Calculated properties

| Formula | System | Method | Remark | Energy of the transition state relative to the neutral passivated site alone and H2O in the gas [eV] | Energy of the final state relative to the neutral passivated site alone and H2O in the gas [eV] |
|---|---|---|---|---|---|
| Si(001) surface covered with SiO2 | Si dangling bond (backed by three Si, a centre of the Pb family) near the interface, 0.9 Å into the Si from interface 1, total charge 0, reaction: Si-H + H2O → Si-OH + H2 | RPBE | one path at one site in one model; not checked against measurements | 1.98 | 0.09 |